First-principles data

When the (001) surface plane of monoclinic RbBS3 in P2_1/c (5.6 Å thick layer) is calculated with GGA-PBEsol, the surface energy per unit area is 0.29 J/m^2. We ran HSEsol on the (110) surface of Rh3Ni in Pmmm (8.6 Å film) (remark: doubtful: it includes the strain energy of another functional's geometry) and found that its surface energy per unit area is 2.42 J/m^2.